DFT results

| Compound | Case | Theory | Remark | Segregation energy from the film's middle (negative if favorable) [eV per N] |
|---|---|---|---|---|
| unsupported 6-cation-layer ZrO2 (001) slab cleaved from the monoclinic P21/c phase | 2×1 cell, bare, doped with 1 N for O and 1 F for O per 54 Å² cell, dopants in the second cation layer | PBEsol on r2SCAN+rVV10 geometries | the same calculation in r2SCAN+rVV10 missed its lab check | -0.056 |